## BaSr2Ru3O9 in P4/mmm, tetragonal, +0.5% biaxial strain parallel to (100)
MACE-MPA-0 (machine-learned potential) results
energy difference ΔE with respect to the unstrained lattice: 0.406 meV atom⁻¹
mean in-plane stress (negative in compression): 1.010 GPa

## MgZnBiI in P3m1
PBE+D3 results
volume per atom: 36 Å³/atom

## In3Sn in C2/m, monoclinic
PET-OMAD-S (machine-learned potential) results
remark: doubtful
volume per atom: 26 Å³/atom

## ordered HfSSe0.5Te0.5 in Pm, monoclinic, uniaxially strained by -1% along [010]
PBE+D3(BJ) results
calculated energy band gap: 0.0 eV